Simulation summary

- hexagonal gallium(III) nitride, phosphorus replacing nitrogen, charge state 0, C_3v symmetry: DFT-r2SCAN interatomic distance d_P–Ga from the defect P, averaged over 4 adjacent Ga atoms 2.200 Å, net μ<sub>spin</sub> 0 μ_B